DFT results

Q: What does r²SCAN with semicore states give for a Ga atom (bonded to 4 O at 1.79 to 1.89 Å) in InGaZnO4 with an amorphous structure (defect-free quenched configuration #1) (remark: such values missed their lab check; a learned potential made the glass)?
A: The nuclear quadrupole coupling constant C_Q of ⁷¹Ga is 17.6 MHz.